Simulation summary

[r2SCAN+rVV10] α-cristobalite SiO2(101) slab bearing 4.9 single silanols (≡Si-OH) per square nanometer of surface, band of the antisymmetric C-H stretch of CH3 bonded to Si (6 modes per cell) at the reacting site before the step O-SiMe3* + AlMe2(OiPr) → O-AlMe(OiPr)* + SiMe4 (earlier: SiMe3(NMe2) binds at O-H and loses NMe2 as HNMe2), 1.6 nm² cell: average length of the stretching bonds = 1.095 Å, axial component of the bond's Cartesian interatomic force constant = 30.0 eV/Å²